Computed values

Calculations on Lu2Mo2C3 (C2/m) with DFT (r2SCAN) yield a G of 94.9 GPa, a Young's modulus E of 241 GPa, a Poisson's ratio (μ) of 0.27, a density ρ of 9.78 g/cm^3, a bulk modulus (K) of 172 GPa and an A_U of 0.21.

With r2SCAN+rVV10, we obtain for Pd2CrO6 (P-1) a magnetization of 0.23 T.

Calculations on Sc2GeS (R-3m) with DFT (r2SCAN) yield a CIELAB lightness L* of 72, a color coordinate a* of -2, a CIELAB b* of 5 and a CIE 1976 a,b chroma of 5.

Calculations on Ca4InBi (P4/mmm) with DFT (r2SCAN) yield an average net Bader charge per Ca atom of 1.32 e, an average net Bader charge per In atom of -3.04 e and an average net Bader charge per Bi atom of -2.26 e.

With DFT (r2SCAN), we obtain for Sr2PdAu3Al4 (P-4m2) an average net Bader charge per Sr atom of 1.41 e, an average net Bader charge per Pd atom of -1.51 e, an average net Bader charge per Au atom of -2.48 e and an average net Bader charge per Al atom of 1.53 e.

With DFT (r2SCAN), we obtain for Na3Tl(NO3)4 (R32) a shortest N–O distance of 1.25 angstrom, a shortest Na–O distance of 2.32 angstrom and a shortest Tl–O distance of 2.77 angstrom.

With DFT (r2SCAN), we obtain for K3MoH8 (I-42m) a valence-band hole effective mass within the ab plane of 44 m₀ and an effective mass of holes in the c direction of 26 m₀.

Calculations on Ca2Pd5Au12 (R-3m) with DFT (r2SCAN) yield a shortest Pd–Au distance of 2.72 angstrom, a shortest Pd–Pd distance of 2.78 angstrom and a shortest Ca–Pd distance of 3.09 angstrom.